Computed values

At the DFT (LDA) level, the (110) surface of WIr [P4/mmm] (11.7 Å film) shows a density of states within about 0.2 eV of the Fermi level of 0.752 states/eV per atom.
According to DFT (PBEsol), the (11-20) surface of In2Al2PAs3 [P3m1] (10.3 Å film) has an ionization potential of 5.16 eV.
At the optB88-vdW level, the YScMn2CSi2 (010) surface [Cm] (5.5 Å film) shows a work function of 3.73 eV.
At the DFT (LDA) level, the Co5Pd2 (100) surface [C2/m] (8.4 Å film) shows a density of states within about 0.2 eV of the Fermi level of 1.265 states/eV per atom, a spin polarisation near the Fermi level of -73.77 % and a largest spin moment on one atom of 1.861 μB.